DFT results

## Ta5Ru6Ni(001) surface in Immm, orthorhombic, 6.4 Å film
PBEsol results
surface energy: 2.88 J/m²

## LaCrSe3(010) surface in Pnma, orthorhombic, 3.9 Å film
HSE06 results
net magnetic moment: 0.60 μB per atom